Calculated properties

ordered Zn0.625Cd0.375S0.25Se0.5Te0.25 [#8]
functional: r2SCAN+rVV10
remark: doubtful: it includes the strain energy of another functional's geometry
mixing enthalpy with respect to Amm2 Cd4SSe2Te and Amm2 Zn4SSe2Te: 19.04 meV per atom